Computed values

| Formula | Space group | Method | Result |
|---|---|---|---|
| monoclinic AlAuLa2 | P2_1/m | DFT (r2SCAN) | nearest neighbours (Au–Al) 2.57 Å; nearest neighbours (La–Au) 2.98 Å; nearest neighbours (La–Al) 3.16 Å |
| Fe3Pt12Ga | P4/mmm | DFT (r2SCAN) | nearest neighbours (Fe–Pt) 2.73 Å; nearest neighbours (Pt–Pt) 2.74 Å; nearest neighbours (Pt–Ga) 2.75 Å |
| monoclinic Bi2O6TiZn | Cm | r2SCAN+rVV10 | nearest neighbours (Ti–O) 1.70 Å; nearest neighbours (Zn–O) 1.96 Å; nearest neighbours (Bi–O) 2.15 Å |
| TmRh3B2 | P6/mmm | DFT (r2SCAN) | nearest neighbours (Rh–B) 2.19 Å; nearest neighbours (Tm–B) 3.10 Å |
| cubic CaCuLaPt | F-43m | DFT (r2SCAN) | nearest neighbours (Ca–Cu) 3.09 Å; nearest neighbours (Ca–Pt) 3.09 Å; nearest neighbours (La–Pt) 3.09 Å |
| triclinic AgBr8CeH2 | P-1 | r2SCAN+rVV10 | nearest neighbours (H–Br) 1.45 Å; nearest neighbours (Ag–Br) 2.64 Å; nearest neighbours (Ce–Br) 2.74 Å |
| CrB-type BTa | - | DFT (r2SCAN) | nearest neighbours (B–B) 1.89 Å; nearest neighbours (Ta–B) 2.39 Å |
| monoclinic ordered La2BiSb0.5As0.5 | P2/m | r2SCAN+rVV10 | nearest neighbours (La–As) 3.16 Å; nearest neighbours (La–Sb) 3.23 Å; nearest neighbours (La–Bi) 3.26 Å |
| orthorhombic GeNa2S5Zr | Cmc2_1 | DFT (r2SCAN) | nearest neighbours (Ge–S) 2.12 Å; nearest neighbours (Zr–S) 2.34 Å; nearest neighbours (Na–S) 2.81 Å |
| BaFe2Se3 | Pmc21 | r2SCAN+rVV10 | nearest neighbours (Fe–Se) 2.39 Å; nearest neighbours (Ba–Se) 3.32 Å |
| orthorhombic Cl5K2NOs | Pnma | DFT (r2SCAN) | nearest neighbours (Os–N) 1.63 Å; nearest neighbours (Os–Cl) 2.37 Å; nearest neighbours (K–Cl) 3.20 Å |
| monoclinic AgCa3Sn3 | C2/m | DFT (r2SCAN) | nearest neighbours (Ag–Sn) 2.77 Å; nearest neighbours (Sn–Sn) 2.86 Å; nearest neighbours (Ca–Sn) 3.24 Å; nearest neighbours (Ca–Ag) 3.29 Å |